Relaxed structures from a DFT study of a free-standing 0.77 nm diameter [110] nanowire of AuAl2 (Fm-3m); 11 atoms per repeat

They can include metastable forms, forms that only their symmetry keeps from distorting, and reference structures, such as a clean host or a free molecule. Many lattices were held, and may come from another functional.

A wire (7 Al and 4 Au atoms), relaxed in PBEsol:
11
Lattice="4.2457 0 0 0 19.2 0 0 -9.6 16.6277" pbc="T F F"
Al 2.123 4.569 5.466
Au 0 5.712 6.309
Au 2.123 2.26 6.518
Al 0 3.27 7.232
Al 2.123 6.841 7.258
Al 0 5.622 8.895
Al 2.123 2.038 9.046
Au 0 3.214 9.842
Au 2.123 6.875 9.781
Al 0 7.913 10.515
Al 2.123 4.485 10.59

A wire (7 Al and 4 Au atoms), relaxed in r2SCAN:
11
Lattice="4.2457 0 0 0 19.2 0 0 -9.6 16.6277" pbc="T F F"
Al 2.123 4.558 5.485
Au 0 5.691 6.34
Au 2.123 2.236 6.501
Al 0 3.243 7.212
Al 2.123 6.855 7.27
Al 0 5.642 8.91
Al 2.123 2.052 9.028
Au 0 3.236 9.811
Au 2.124 6.893 9.794
Al 4.245 7.895 10.502
Al 2.123 4.5 10.599
